compound; symmetry; case; functional; ¹¹B quadrupolar coupling constant C_Q [MHz]; spin-up minus spin-down electron count in the atom's Voronoi cell [electrons]
boron nitride (BN); F-43m, No. 216; vanadium incorporated on the B sublattice, charge 0, spin 1, about Td symmetry, nucleus: B with 4 N at 1.56 to 1.57 Å, 4.42 Å from the atom with the most spin, mean of 12 alike; r2SCAN on HSE06 geometries; 0.02; 0.000